rhombohedral lanthanum aluminate in R-3c, Ru_{i}, at the lowest point of the migration energy curve
functional: GGA-PBEsol
remark: rough, as the host's stress is far from linear; a rival form or path lies close; the supercell may bias an open shell's anisotropy; depends on the cell's size; not checked against measurements
lowest diagonal component of the elastic dipole tensor in its principal axes, for charge state +1 and a Fermi level at the valence band edge (positive if it swells the crystal): 17.8 eV
median eigenvalue of P_ij for q = +1 and E_F = E_v (positive = lattice expansion): 23.4 eV
largest principal elastic dipole component, q = +1, Fermi level referenced to and set at the VBM (positive sign for lattice dilation): 32.5 eV

monoclinic hafnium oxide in P21/c, S_{O}-Nb_{Hf}, minimum-energy configuration at every charge state
functional: r²SCAN
remark: the supercell may bias an open shell's anisotropy; not checked against measurements
lowest eigenvalue of the elastic dipole tensor in charge state 0 (positive for lattice expansion): -3.3 eV
intermediate eigenvalue of the elastic dipole tensor in charge state 0 (positive for lattice expansion): 5.0 eV
largest eigenvalue of the defect force-dipole tensor at charge 0 (positive when the defect expands the lattice): 19.4 eV

monoclinic gallium oxide, Li_{Ga}-Ca_{Ga}, minimum-energy configuration at every charge state
functional: HSE
remark: not checked against measurements
lowest diagonal component of the elastic dipole tensor in its principal axes, for charge state -1 and a Fermi level at the valence band edge (positive if it swells the crystal): 2.6 eV
median eigenvalue of P_ij for q = -1 and E_F = E_v (positive = lattice expansion): 17.2 eV
largest principal elastic dipole component, q = -1, Fermi level referenced to and set at the VBM (positive sign for lattice dilation): 18.7 eV

zinc-blende ZnSe in F-43m, Cl on Se's site next to a vacancy of Zn, in its lowest form at each charge
functional: DD-r²SCAN
remark: not checked against measurements
lowest diagonal component of the elastic dipole tensor in its principal axes, for charge state -1 and a Fermi level at the valence band edge (positive if it swells the crystal): -4.9 eV
median eigenvalue of P_ij for q = -1 and E_F = E_v (positive = lattice expansion): -4.9 eV
largest principal elastic dipole component, q = -1, Fermi level referenced to and set at the VBM (positive sign for lattice dilation): -4.0 eV